Computed values

Q: What does LAK give for diamond-cubic Ge (biaxial ε∥ = -0.75%, (001) plane)?
A: The energy relative to the unstrained cell is 1.105 meV/atom and the mean in-plane stress, positive in tension is -0.997 GPa.

Q: What does PET-OMat-S (machine-learned potential) give for trigonal ordered AlP0.5Sb0.5 (P3m1) (biaxial ε∥ = -3%, (0001) plane)?
A: The energy relative to the unstrained cell is 18.93 meV/atom and the mean in-plane stress, positive in tension is -4.066 GPa.